First-principles data

1. Ni₂₃Ge₆Se₄ in C222, No. 21, rich: Ni: r²SCAN+rVV10 surface energy of the lowest termination of the easiest face at the Ni-rich limit 0.05 J/m², work function of the lowest termination of the easiest face at the Ni-rich limit 4.80 eV